According to rev-vdW-DF2, substitutional Cl at the Ni site 5.0 Å below the Ni/Si-terminated NiSi(010) surface (b < a < c setting) (remark: this method missed its lab check on pure metals) has a substitution energy (Cl taken from gaseous HCl minus ½ H2, Ni returned to ferromagnetic solid Ni) of 5.08 eV.

According to rev-vdW-DF2, Si in place of one Mo atom 3.1 Å below the Si-terminated tetragonal MoSi2(112) surface (remark: this method missed its lab check on pure metals) has a substitution energy (Si taken from solid Si, Mo returned to solid Mo) of 3.33 eV and a segregation energy (from the like site 5.0 Å deep, negative if this site is favored) of -0.70 eV.

At the rev-vdW-DF2 level, Mo(100) with one top-layer Mo atom replaced by Si (remark: this method missed its lab check on pure metals) shows a substitution energy (Si taken from solid Si, Mo returned to solid Mo) of -1.65 eV and a segregation energy (from the like site 4.6 Å deep, negative if this site is favored) of -1.58 eV.

According to r²SCAN+rVV10 on rescaled rev-vdW-DF2 geometries, O_Ti in C49-TiSi2(021) (Si termination, site depth 4.2 Å) (axes a < c < b, O relaxes off the site) (remark: the same calculation in rev-vdW-DF2 missed its lab check on pure metals; the real surface would probably be partly covered by its own adatoms) has a substitution energy (O taken from gaseous H2O minus H2, Ti returned to solid Ti) of 3.65 eV and a segregation energy (from the like site 4.5 Å deep, negative if this site is favored) of 0.05 eV.